rev-vdW-DF2 gives adsorbed NbI on Si-terminated NbSi2(10-12) a shortest bond from adsorbate Nb to surface Si of 2.55 Å, a shortest bond from adsorbate Nb to surface Nb of 3.19 Å and a Nb-I bond length within the adsorbate of 2.67 Å.